HSE06 gives CaO (space group Pm-3m) a computed lowest direct bandgap of 4.82 eV. Measurements on CaO (phase not stated) find a smallest direct gap of 6.88 eV (2 K, at X).